DFT results

Free holes in ZrGe2O6 [No. 15] was studied in r2SCAN with spin–orbit coupling, where its Seebeck coefficient at 600 K (doping 1e+18 per cm³) equals 776 μV/K, its Seebeck coefficient at 600 K (doping 1e+19 per cm³) equals 577 μV/K, its Seebeck coefficient at 600 K (doping 1e+20 per cm³) equals 380 μV/K and its Seebeck coefficient at 600 K (doping 1e+21 per cm³) equals 187 μV/K.

Electrons in SrMgGe [Pnma] was studied in r2SCAN with spin–orbit coupling (remark: The undoped crystal's own electrons and holes change the coefficient by 10 μV/K or more up to 10¹⁹ per cm³ at 600 K and up to 10²⁰ at 900 K, and the second set's often at heavier doping and lower temperature too. Those values hang on the gap, and on giving electrons and holes the same relaxation time. r2SCAN usually makes a gap too narrow. HSE06 gives these bands a gap of 0.35 eV), where its Seebeck coefficient at 600 K (doping 1e+18 per cm³) equals -152 μV/K, its Seebeck coefficient at 600 K (doping 1e+19 per cm³) equals -332 μV/K, its Seebeck coefficient at 600 K (doping 1e+20 per cm³) equals -226 μV/K and its Seebeck coefficient at 600 K (doping 1e+21 per cm³) equals -113 μV/K.

Holes in InAsO3 [R3m] was studied in r2SCAN with spin–orbit coupling, where its Seebeck coefficient at 600 K (doping 1e+18 per cm³) equals 800 μV/K, its Seebeck coefficient at 600 K (doping 1e+19 per cm³) equals 602 μV/K, its Seebeck coefficient at 600 K (doping 1e+20 per cm³) equals 407 μV/K and its Seebeck coefficient at 600 K (doping 1e+21 per cm³) equals 228 μV/K.

Within HSE06 with spin–orbit coupling, free holes in cadmium beryllium sulfide CdBeS2 [No. 122] is found to have a Seebeck coefficient at 600 K (doping 1e+18 per cm³) of 678 μV/K, a Seebeck coefficient at 600 K (doping 1e+19 per cm³) of 481 μV/K, a Seebeck coefficient at 600 K (doping 1e+20 per cm³) of 293 μV/K and a Seebeck coefficient at 600 K (doping 1e+21 per cm³) of 137 μV/K.

Electrons in NaIn [Fd-3m] was studied in r2SCAN with spin–orbit coupling (remark: The undoped crystal's own electrons and holes change the coefficient by 10 μV/K or more up to 10²¹ per cm³ at 300 K, up to 10²¹ at 600 K and up to 10²¹ at 900 K, and the second set's often at heavier doping and lower temperature too. Those values hang on the overlap, and on giving electrons and holes the same relaxation time. r2SCAN can close a real gap. HSE06 gives these bands no gap), where its Seebeck coefficient at 600 K (doping 1e+18 per cm³) equals -24 μV/K, its Seebeck coefficient at 600 K (doping 1e+19 per cm³) equals -25 μV/K, its Seebeck coefficient at 600 K (doping 1e+20 per cm³) equals -27 μV/K and its Seebeck coefficient at 600 K (doping 1e+21 per cm³) equals -38 μV/K.

Within HSE06 with spin–orbit coupling, negative charge carriers (e⁻) in LiReO2F4 [No. 113] (remark: The electrons are so heavy that they may hop rather than move in bands, which the calculation assumes) is found to have a Seebeck coefficient at 600 K (doping 1e+18 per cm³) of -862 μV/K, a Seebeck coefficient at 600 K (doping 1e+19 per cm³) of -664 μV/K, a Seebeck coefficient at 600 K (doping 1e+20 per cm³) of -465 μV/K and a Seebeck coefficient at 600 K (doping 1e+21 per cm³) of -265 μV/K.

Free holes in sodalite-type Mg4P6N12S was studied in HSE06 with spin–orbit coupling (remark: The holes are so heavy that they may hop rather than move in bands, which the calculation assumes), where its Seebeck coefficient at 600 K (doping 1e+18 per cm³) equals 854 μV/K, its Seebeck coefficient at 600 K (doping 1e+19 per cm³) equals 655 μV/K, its Seebeck coefficient at 600 K (doping 1e+20 per cm³) equals 457 μV/K and its Seebeck coefficient at 600 K (doping 1e+21 per cm³) equals 258 μV/K.

Within r2SCAN with spin–orbit coupling, free holes in BaCa2Bi2 intermetallic [No. 164] (remark: The undoped crystal's own electrons and holes change the coefficient by 10 μV/K or more up to 10¹⁸ per cm³ at 900 K, and the second set's often at heavier doping and lower temperature too. Those values hang on the gap, and on giving electrons and holes the same relaxation time. r2SCAN usually makes a gap too narrow. HSE06 gives these bands a gap of 1.18 eV) is found to have a Seebeck coefficient at 600 K (doping 1e+18 per cm³) of 642 μV/K, a Seebeck coefficient at 600 K (doping 1e+19 per cm³) of 446 μV/K, a Seebeck coefficient at 600 K (doping 1e+20 per cm³) of 264 μV/K and a Seebeck coefficient at 600 K (doping 1e+21 per cm³) of 128 μV/K.

Within HSE06 with spin–orbit coupling, negative charge carriers (e⁻) in strontium bismuth vanadium oxide Sr2BiVO6 [No. 36] is found to have a Seebeck coefficient at 600 K (doping 1e+18 per cm³) of -658 μV/K, a Seebeck coefficient at 600 K (doping 1e+19 per cm³) of -460 μV/K, a Seebeck coefficient at 600 K (doping 1e+20 per cm³) of -262 μV/K and a Seebeck coefficient at 600 K (doping 1e+21 per cm³) of -63 μV/K.

Negative charge carriers (e⁻) in K3Rh(C2O4)2Cl2·4H2O [No. 12] was studied in HSE06 with spin–orbit coupling (remark: The electrons are so heavy that they may hop rather than move in bands, which the calculation assumes), where its Seebeck coefficient at 600 K (doping 1e+18 per cm³) equals -744 μV/K, its Seebeck coefficient at 600 K (doping 1e+19 per cm³) equals -546 μV/K, its Seebeck coefficient at 600 K (doping 1e+20 per cm³) equals -346 μV/K and its Seebeck coefficient at 600 K (doping 1e+21 per cm³) equals -132 μV/K.

Within HSE06 with spin–orbit coupling, negative charge carriers (e⁻) in As2Se3 [No. 12] is found to have a Seebeck coefficient at 600 K (doping 1e+18 per cm³) of -499 μV/K, a Seebeck coefficient at 600 K (doping 1e+19 per cm³) of -303 μV/K, a Seebeck coefficient at 600 K (doping 1e+20 per cm³) of -130 μV/K and a Seebeck coefficient at 600 K (doping 1e+21 per cm³) of -62 μV/K.

Holes in Li2ZnSn [Fm-3m] was studied in r2SCAN with spin–orbit coupling (remark: The undoped crystal's own electrons and holes change the coefficient by 10 μV/K or more up to 10²¹ per cm³ at 300 K, up to 10²¹ at 600 K and up to 10²¹ at 900 K, and the second set's often at heavier doping and lower temperature too. Those values hang on the overlap, and on giving electrons and holes the same relaxation time. r2SCAN can close a real gap. HSE06 gives these bands no gap), where its Seebeck coefficient at 600 K (doping 1e+18 per cm³) equals 5 μV/K, its Seebeck coefficient at 600 K (doping 1e+19 per cm³) equals 5 μV/K, its Seebeck coefficient at 600 K (doping 1e+20 per cm³) equals 5 μV/K and its Seebeck coefficient at 600 K (doping 1e+21 per cm³) equals 5 μV/K.